Compound & Case & Theory & Remark & Result \\
\hline
gaseous SnHEt3⁺ & doublet, cation of: triethylhydridotin & ωB97X-D3(BJ) & - & Sn-H distance (center to ligand) 1.699 Å; shortest Sn-C distance (center to ligand) 2.116 Å; longest Sn-C distance (center to ligand) 2.466 Å; smallest C-Sn-C angle 97 degrees; largest C-Sn-C angle 121 degrees; smallest C-Sn-H angle 96 degrees \\
low-density amorphous structure of InGaZnO₄ at 4.75 grams per cubic centimetre & O atom (neighbours Zn at 1.97 Å (which has 3 O), Zn at 2.06 Å (4 O), In at 2.13 Å (5 O), In at 2.28 Å (5 O); 5.88 Å from the defect) at an O vacancy (charge +1; the missing O was bonded to 2 In, 1 Ga and 1 Zn; nearest metals Ga at 1.9 Å, Zn at 2.4 Å, In at 2.7 Å, In at 2.8 Å and Zn at 3.4 Å) & r2SCAN meta-GGA & a learned potential made the glass; this form is never the stable one in HSE06 & net s spin on the atom (in its PAW sphere) 0.006 electrons; net p spin on the atom (in its PAW sphere) 0.077 electrons \\
RhF⁺ + OH + 2e⁻ channel in electron ionization of gas-phase RhF(OH) & - & PBE0-D3(BJ)//ωB97X-D3(BJ) & not checked against measurements & thermochemical threshold energy at 0 K 12.49 eV \\
amorphous phase of In-Ga-Zn-O with 1:3:2 cation stoichiometry & Ga atom (bonded to 4 O; 2.59 Å from the defect) at an O vacancy (charge 0; the missing O was bonded to 1 In, 1 Ga and 1 Zn; nearest metals Zn at 1.7 Å, In at 2.0 Å, Ga at 2.6 Å, Zn at 3.2 Å and Ga at 3.6 Å) & LAK on r2SCAN geometries & such values missed their lab check; a learned potential made the glass & quadrupole coupling C_Q of ⁷¹Ga 19.8 MHz \\
4H-silicon carbide & H at an interstitial site neighboring O at an interstitial site (Hᵢ–Oᵢ), 4H polytype, charge -1, Cs symmetry, local vibrational mode: the 4th highest of 4, an asymmetric C-O-Si stretch & r2SCAN meta-GGA & the structure may be metastable in r2SCAN & share of the mode's kinetic energy (on the defect's O) 0.61; share of the mode's kinetic energy (on a C 1.41 Å from the defect's O) 0.33; share of the mode's kinetic energy (on a Si 1.51 Å from the defect's H) 0.04; angle of the motion from the c axis (for the defect's O) 64 degrees \\
GeH₄ on the bare ruthenium (0001) surface & coverage 0.99 per nm², reacted: split into GeH (on Ru) and 3 × H (on Ru), 3 Ge-H bonds opened & r2SCAN+rVV10 & - & nonlocal dispersion term of the adsorption energy -0.37 eV \\
gaseous Zn(SiCl3)Cl & name: chloro(trichlorosilyl)zinc & ωB97M-V//ωB97X-D3(BJ) & - & Cl 3p share of the orbital emptied by vertical ionization 58 %; Si 3p share of the orbital emptied by vertical ionization 15 %; Zn 4s share of the orbital emptied by vertical ionization 11 %; Si 3s share of the orbital emptied by vertical ionization 8 %; share of the orbital emptied by vertical ionization that lies outside the free atoms' occupied shells 8 %; root-mean-square radius of the orbital emptied by vertical ionization 2.3 Å \\
a-Al₂O₃ with a surface OH coverage of 7.2 per nm² & reaction O-H* + SiMe2(C2H4CF3)(NMe2) → O-SiMe2(C2H4CF3)* + HNMe2 (SiMe2(C2H4CF3)(NMe2) = (dimethylamino)dimethyl(3,3,3-trifluoropropyl)silane), 1.11 nm² cell & r2SCAN+rVV10 & one patch of a glass that a learned potential made; the saddle covers only part of the step; the slab has a lower form & Bader charge of the reacting O atom at the transition state -1.66 e; Bader charge of the reacting H atom at the transition state 0.49 e; Bader charge of the reacting Si atom at the transition state 2.96 e; Bader charge of the reacting N atom at the transition state -1.34 e \\